mitrofanovite Pt$_3$Te$_4$ was studied in r²SCAN+rVV10, where its rigidity modulus equals 35 GPa and its Young's modulus equals 89 GPa.
Within r²SCAN+rVV10, tetragonal CuInTiS$_4$ [P4$_1$22, No. 91] is found to have a bulk modulus B of 90 GPa.
Within r2SCAN, a (001) slab of tetragonal AgCu$_2$TaTe$_4$ [P$\bar{4}$2m, No. 111] (remark: may be polar) is found to have a surface energy per unit area of 0.45 J m-2.
Within r2SCAN, hexagonal Zr$_3$Ti$_3$BSb$_2$ [P$\bar{6}$2m, No. 189] is found to have a total magnetic moment per atom of 0.00 Bohr magnetons per atom.